Formula; Symmetry; System; Method; Remark; Result
Zn₃SSeTe; #8; [001]–[010] shear strain: +1.12%; HSE06; -; calculated energy gap 2.13 eV
BaBiSbO₆; #149; -; rSCAN; doubtful: it includes the strain energy of another functional's geometry; ΔE_mix vs. P3̄1m BaSb₂O₆ and P3̄1m BaBi₂O₆ 3.968 meV per atom